{"formula": "elementary step CH3NC(CH3)(O)NCH3* + O* → CH3NC(CH3)(O)NCH2* + OH* on Co(0001)", "xc": "RPBE//rev-vdW-DF2", "activation energy Ea (reference: reactants adsorbed separately) [eV]": 1.38}
{"formula": "a-In–Ga–Zn–O with cation ratio In:Ga:Zn = 2:1:2", "case": "Zn atom (neighbours O at 1.92, 1.94, 1.99 and 2.10 Å; nearest metal In at 3.04 Å; 2.48 Å from the defect) at interstitial H (charge +1; as a hydroxyl; nearest metals Zn at 2.5 Å, Zn at 2.6 Å, In at 2.8 Å, Zn at 2.9 Å and Zn at 3.0 Å)", "xc": "r2SCAN", "remark": "such values missed their lab check; a learned potential made the glass", "C_Q(⁶⁷Zn) [MHz]": 23.6, "ηQ": 0.43}
{"formula": "hydroxylated ZrO2(-111) in the monoclinic phase, with 4.5 bridging OH/nm²", "case": "reaction [C4H9S]* + HfCl4 → Cl* + [C4H9S]HfCl3 at a full inhibitor layer of butanethiol (bound by BuSH + OH* → C4H9S* + H2O; 3.0 per nm²), 1.33 nm² supercell, gas pressure 10 Pa", "xc": "transition-state theory on ωB97M-V//r²SCAN+rVV10", "remark": "not checked against measurements; no saddle was found; the adsorbed product is only the whole precursor, with a bridging ligand; the products lie above the transition state; with estimated vibrations", "lg(r_net / s⁻¹) per site, competing pathways excluded, T = 150 °C": -22.8, "lg(r_net / s⁻¹) per site, competing pathways excluded, T = 250 °C": -14.7, "lg(r_net / s⁻¹) per site, competing pathways excluded, T = 350 °C": -9.2}
{"formula": "Sc2C3", "sg": "I-43d", "xc": "optB88-vdW//rev-vdW-DF2", "remark": "not checked against measurements; has imaginary modes", "ΔGf(200 °C), harmonic approximation [eV/atom]": -0.466, "ΔGf(300 °C), harmonic approximation [eV/atom]": -0.472, "ΔGf(400 °C), harmonic approximation [eV/atom]": -0.479}
{"formula": "HCOOH adsorbed on hydroxylated hexagonal La2O3(0001), with 10.0 OH per nm²", "case": "coverage 0.83 per nm², reacted: split into CHO2 (on La) and H (on O), 1 O-H bond opened", "xc": "HSE06-D3//r²SCAN+rVV10", "remark": "not checked against measurements; one of several forms of this termination; the surface is metastable, as it has a lower form; other products may be lower", "ΔE_ads, reactive, from the gas phase (exothermic < 0) [eV]": -1.90}
{"formula": "•Si≡O_3 centre near the Si(001)/SiO2 interface (model 2)", "case": "2.6 Å into the amorphous SiO2 from interface 1, total charge 0, reaction: among the atoms of Si• + HCl, a step that breaks H-Cl and Si-H and forms Si-H and Si-Cl", "xc": "RPBE", "remark": "one path at one site in one model; a more direct path may be much lower; not checked against measurements", "energy at the top of the minimum-energy path relative to the unreacted neutral dangling bond and isolated HCl [eV]": 1.47}
{"formula": "Ga-Y co-doped wurtzite AlN with 4.17% Ga and 4.17% Y on the cation sites", "case": "fully relaxed Al44Ga2Y2N48 supercell, one special quasi-random structure", "xc": "PBEsol", "stiffened longitudinal acoustic velocity along c [km/s]": 10.11}
{"formula": "monoclinic HfO2", "sg": "P21/c", "case": "interstitial B", "xc": "DD-RSH-CAM", "remark": "a lower state may be missing; a further charge may be stable; this method missed its lab check", "highest stable charge state [e]": 3, "lower limit of the stable charge states [e]": -1}
{"formula": "Si-centred dangling bond with mixed Si₂O back-bonding near SiO2 on Si-strained Si0.75Ge0.25(001)", "case": "0.7 Å into the Si0.75Ge0.25 from interface 2, total charge +1, reaction: Si-H → bare Si + H in a nearby bond", "xc": "r²SCAN + harmonic transition-state theory", "remark": "one path at one site in one model; only H's modes are counted; no tunnelling; the same calculation in HSE06 missed its lab check", "ratio of reverse rate constants for H and D, kr(H)/kr(D), at 125 °C": 1.7, "ratio of reverse rate constants for H and D, kr(H)/kr(D), at 400 °C": 1.5}
{"formula": "isolated neutral Sr–Hf diatomic system", "case": "lowest electronic state found, classical scattering, repulsive part of the potential, vs. center-of-mass energy", "xc": "scalar-relativistic CCSD(T)", "remark": "not checked against measurements", "momentum-transfer cross section at 100 eV [Å²]": 5.13, "momentum-transfer cross section at 300 eV [Å²]": 3.24, "momentum-transfer cross section at 1000 eV [Å²]": 1.81, "momentum-transfer cross section at 3000 eV [Å²]": 1.01}
{"formula": "palladium silicide", "sg": "P-62m, #189", "case": "N_i migration", "xc": "r2SCAN", "remark": "not checked against measurements", "[001] migration barrier ΔE_mig without zero-point vibrational energy (ZPVE) [eV]": 1.08, "ZPE-corrected diffusion barrier along [001] [eV]": 1.10}
{"formula": "P in place of one Nb atom 4.6 Å below the Nb(110) surface", "xc": "RPBE on rescaled rev-vdW-DF2 geometries", "remark": "the same calculation in rev-vdW-DF2 missed its lab check on pure metals", "E_form(P_Nb) with respect to PH3(g) − 3/2 H2(g) and solid Nb [eV]": -0.90}
{"formula": "an O vacancy holding one H in amorphous In-Ga oxide (In:Ga = 3:1)", "case": "mean over 6 sites with 3 In + 1 Ga around the site, Fermi level at the conduction band minimum, against ½O2 and ½H2", "xc": "HSE06", "remark": "a learned potential made the glass; not checked against measurements; some of its traps are shallow in r2SCAN, and may ionise in a larger cell", "E^f (q = -1) [eV]": 4.85}
{"formula": "a-In–Ga–Zn–O with cation ratio In:Ga:Zn = 4:2:3", "case": "In atom (bonded to 5 O; 3.14 Å from the defect) at an O vacancy (charge 0; the missing O was bonded to 2 In and 1 Ga; nearest metals Ga at 1.6 Å, In at 1.8 Å, In at 1.9 Å, In at 3.1 Å and Ga at 3.3 Å)", "xc": "HSE06 on r²SCAN geometries", "remark": "such values missed their lab check, which had only other elements; a learned potential made the glass", "¹¹⁵In NMR quadrupolar coupling parameter C_Q [MHz]": 215}
{"formula": "bare (10-10) surface of wurtzite ZnO", "case": "ligand transfer O* + NbF5 → O-NbF4* + F*, which hands F to a top Zn atom (originally bonded to 3 O), periodic surface cell, 1.34 nm² in area", "xc": "transition-state theory on r²SCAN+rVV10", "remark": "not checked against measurements; a higher saddle may lie on the way", "log10 of the rate coefficient in s⁻¹ for crossing the activation barrier from the adsorbed state, 150 °C": 6.3, "log10 of the rate coefficient in s⁻¹ for crossing the activation barrier from the adsorbed state, 250 °C": 7.6, "log10 of the rate coefficient in s⁻¹ for crossing the activation barrier from the adsorbed state, 350 °C": 8.5}
{"formula": "Ti3O", "sg": "P-31c, #163", "xc": "rev-vdW-DF2", "energy above this structure for a polymorph in space group P312 [eV/atom]": 0.006}
{"formula": "gas-phase reaction WOBr4 → WBr4 + O", "xc": "a collision-limit estimate on ωB97M(2)//PBE0-D3(BJ) with Lindemann falloff", "remark": "not checked against measurements", "log10(k_max / s⁻¹) at 300 °C in 100 Pa N2, with k_max an upper bound on the rate constant": -36.3}
{"formula": "reaction In(SiCl3)Cl2(g) → InCl2(g) + SiCl3(g)", "xc": "r²SCAN-D4//ωB97X-D3(BJ)", "remark": "not checked against measurements", "bond cleavage energy at 0 K [eV]": 2.28}
{"formula": "tetragonal SrTiO3(001) (clean, TiO2-terminated)", "case": "etch step *Ti + *OH + HBr(g) → *Ti-Br + H2O(g) (HBr turning OH into H2O, with its Br going to Ti; once the site has reacted with 1 HBr), periodic surface cell, 1.21 nm² in area", "xc": "r²SCAN+rVV10", "remark": "not checked against measurements; the reference surface relaxed to a lower form", "overall reaction energy, separated reactants to separated products [eV]": -0.23, "reaction energy with products still adsorbed, relative to the separated reactants [eV]": -1.04, "ΔE_des of the gaseous product [eV]": 0.81}
{"formula": "gaseous YCl2(OMe)⁺", "case": "doublet, cation of: dichloro(methoxo)yttrium", "xc": "ωB97X-D3(BJ)", "stockholder (Hirshfeld) charge on Y [e]": 1.07, "Hirshfeld partial charge on each chlorine atom [e]": -0.20, "Hirshfeld (stockholder) charge of coordinated methoxide [e]": 0.33, "Hirshfeld spin density on Y": 0.01, "Hirshfeld spin density on each chlorine atom": 0.01, "Hirshfeld spin on the OMe ligand": 0.96}
{"formula": "single interstitial Mg atom in a-SiBCN:H with 8% H", "case": "ensemble mean over amorphous models, lowest-energy site in each", "xc": "PBEsol on r²SCAN geometries", "remark": "not checked against measurements; the glass is a bond-switching model; the guest binds to a flaw of the glass in some cells; this method may prefer other sites; a charge between them is left out, as it didn't stay on the guest", "(2+/0) level relative to the valence band maximum [eV]": 0.09}
{"formula": "atomic Ni adsorbed on Al/Ni-terminated NiAl(110) precovered with 2.4 Ni(Cp) per nm²", "case": "slab area 1.64 × 10⁻¹⁴ cm² per cell", "xc": "rev-vdW-DF2", "q_Bader(ads) [e]": -0.39, "change in work function due to adsorption [eV]": -0.07, "maximum harmonic vibrational wavenumber of the adsorbate [cm-1]": 223}
{"formula": "H3O⁺-assisted hydrolysis of ScF2(H2O)–OSc(OH)2(H2O) (a cluster mimicking Sc2O3) at the Sc–O bond in water", "case": "hydrolysis in 1 M etchant with 3 extra explicit solvent waters", "xc": "LC-ωPBE-D3(BJ)/SMD//B3LYP-D4", "remark": "this method missed its lab check; the change with temperature is unreliable; the metal has fewer neighbors than in many solids, so may react far more easily than its film; the metal may hold too few waters; ωB97M-V's barriers on metals are below measured ones; forms with a further bridge, which can be much lower, were left out", "log10 of the pseudo-first-order Eyring rate constant per bond in s⁻¹ at 80 °C and 1 mol/L etchant": 4.9, "log10 of the pseudo-first-order Eyring rate constant per bond in s⁻¹ at 160 °C and 1 mol/L etchant": 6.1}
{"formula": "a-In–Ga–Zn–O with cation ratio In:Ga:Zn = 3:1:2", "case": "O atom (bonded to 1 In, 1 Ga and 1 Zn; 3.77 Å from the defect) at interstitial H (charge +1; as a hydroxyl; nearest metals In at 2.6 Å, In at 2.7 Å, In at 2.8 Å, Ga at 2.8 Å and In at 2.9 Å)", "xc": "LAK on r²SCAN geometries", "remark": "such values missed their lab check; a learned potential made the glass", "¹⁷O C_Q [MHz]": 4.15}
{"formula": "amorphous In-Ga-Zn oxide (In:Ga:Zn = 4:1:1)", "case": "O atom (bonded to 3 In and 1 Zn; 2.82 Å from the defect) at an O vacancy holding two H (charge 0; as two H on metals; the missing O was bonded to 2 In, 1 Ga and 1 Zn; nearest metals Ga at 2.0 Å, In at 2.4 Å, Zn at 2.4 Å, In at 2.5 Å and In at 3.2 Å)", "xc": "r2SCAN", "remark": "such values missed their lab check; a learned potential made the glass", "¹⁷O C_Q [MHz]": 2.22, "ηQ": 0.67}
{"formula": "sapphire (alumina)", "case": "In substituting for Al, relaxed off-site In configuration, -2 charge state", "xc": "HSE06 (partly with r²SCAN force constants) + T-matrix", "remark": "not checked against measurements; the defect's scattering is probably a little low; a weak resonance can come from the cell's size", "resonance frequency for phonon scattering [THz]": 3.2}
{"formula": "free-standing h-BN monolayer with an Ru adatom", "xc": "HSE06", "remark": "the conduction band edge is a weakly bound state; such values missed their lab check", "(+/0) level's depth below the conduction band minimum [eV]": 4.34, "(0/−) level's depth below the conduction band minimum [eV]": 0.74}
{"formula": "reaction Ru(C6H6)(tmm)(g) + 10/3 HCHO(g) → Ru(s) + 5 C2H2(g) + 10/3 CO(g) + 13/3 H2(g)", "case": "tmm: trimethylenemethane", "xc": "rev-vdW-DF2", "remark": "this method missed its lab check, putting depositions too far uphill", "reaction energy without zero-point or thermal corrections [eV]": 11.65, "ΔrG at 200 °C, pi = 1 bar for every gas [eV]": 4.53, "ΔrG at 300 °C, pi = 1 bar for every gas [eV]": 3.30, "ΔrG at 400 °C, pi = 1 bar for every gas [eV]": 2.05}
{"formula": "removal of one hydrogen atom from an isolated SnH2Br2 molecule to leave SnHBr2", "xc": "ωB97M-V//ωB97X-D3(BJ)", "remark": "not checked against measurements", "bond cleavage energy at 0 K [eV]": 2.98}
{"formula": "interstitial O in amorphous In-Ga-Zn-O with an In:Ga:Zn atomic ratio of 2:3:1", "case": "site hosting a peroxo group at defect charge 0, each O bound to two Ga (1.93, 1.96 Å for one and 2.00, 2.07 Å for the other), Fermi level at the bottom of the conduction band, with respect to 1/2 O2", "xc": "HISS", "remark": "a learned potential made the glass; not checked against measurements, and a related check on crystals missed; one site in one model; includes a lasting rearrangement of the glass", "E^f (q = -2) [eV]": -1.58}
{"formula": "lone Cu adatom on an Ga-doped Cu(100) surface (1/4 of top-layer sites substituted)", "xc": "PBEsol", "remark": "the same calculation in r2SCAN+rVV10 missed its lab check on metal adatoms; the added element's arrangement is assumed", "adsorption energy relative to the free atom (negative = bound) [eV]": -3.308}
{"formula": "gaseous SnCl(NMe2)3", "xc": "PBE0-D3(BJ)", "permanent electric dipole moment [D]": 1.81, "highest occupied molecular orbital eigenvalue, ε_HOMO [eV]": -6.42, "theoretical HOMO-LUMO separation [eV]": 5.61, "zero-point correction [kJ/mol]": 647.2, "S°(298 K) [J/(mol K)]": 551, "harmonic ν̃ of the most intense IR band [cm-1]": 985}